DFT results

When TiWZn4 in F-43m is calculated with MACE-MPA-0 (machine-learned potential), the shear modulus (Hill average) is 78.52 GPa, the Young's modulus (Hill average) is 205.3 GPa, the elastic constant C11 is 300.2 GPa, the elastic constant C12 is 116.0 GPa, the elastic constant C44 is 70.56 GPa and the Poisson's ratio (Hill average) is 0.307. We ran PET-OMAD-S (machine-learned potential) on MgPbS₂ in C2/m, monoclinic and found that its shear modulus (Hill average) is 34.09 GPa, its Young's modulus (Hill average) is 86.24 GPa, its Poisson's ratio (Hill average) is 0.265, its longitudinal speed of sound in a polycrystal is 4.326 km/s, its transverse speed of sound in a polycrystal is 2.447 km/s and its elastic Debye temperature is 291.1 K. We ran GGA-PBEsol on ordered In₀.₈Ga₀.₂As in I4̄, tetragonal and found that its shear modulus (Hill average) is 28.95 GPa, its Young's modulus (Hill average) is 74.46 GPa, its elastic constant C11 is 90.22 GPa, its elastic constant C12 is 38.23 GPa, its elastic constant C13 is 45.20 GPa and its elastic constant C33 is 83.76 GPa. We ran PET-OMAD-S (machine-learned potential) on V5Ag in Cmmm and found that its shear modulus (Hill average) is 64.33 GPa, its Young's modulus (Hill average) is 171.7 GPa, its Poisson's ratio (Hill average) is 0.335, its longitudinal speed of sound in a polycrystal is 5.907 km/s, its transverse speed of sound in a polycrystal is 2.946 km/s and its elastic Debye temperature is 412.9 K. We ran MACE-MPA-0 (machine-learned potential) on Ge₂HfLaNi₂ in P3̄m1, trigonal and found that its shear modulus (Hill average) is 57.84 GPa, its Young's modulus (Hill average) is 147.5 GPa, its elastic constant C11 is 220.7 GPa, its elastic constant C12 is 80.54 GPa, its elastic constant C13 is 56.93 GPa and its elastic constant C33 is 168.5 GPa. We ran PET-OMAD-S (machine-learned potential) on CdP₂ in I4₁22, tetragonal and found that its shear modulus (Hill average) is 26.88 GPa, its Young's modulus (Hill average) is 68.61 GPa, its elastic constant C11 is 60.60 GPa, its elastic constant C12 is 41.03 GPa, its elastic constant C13 is 41.23 GPa and its elastic constant C33 is 106.3 GPa. When Ta2WMoP4 in Pmm2 is calculated with MACE-MPA-0 (machine-learned potential), the shear modulus (Hill average) is 128.8 GPa, the Young's modulus (Hill average) is 323.1 GPa, the Poisson's ratio (Hill average) is 0.255, the longitudinal speed of sound in a polycrystal is 6.026 km/s, the transverse speed of sound in a polycrystal is 3.458 km/s and the elastic Debye temperature is 466.2 K. When PdTe₂ in Pa3̄, cubic is calculated with GGA-PBEsol, the shear modulus (Hill average) is 28.27 GPa, the Young's modulus (Hill average) is 76.96 GPa, the elastic constant C11 is 131.4 GPa, the elastic constant C12 is 73.03 GPa, the elastic constant C44 is 27.68 GPa and the Poisson's ratio (Hill average) is 0.361.